- vanadium (space group #229): LDA bulk modulus B 209 GPa; vs expt.: bulk modulus 161.9 GPa (isothermal)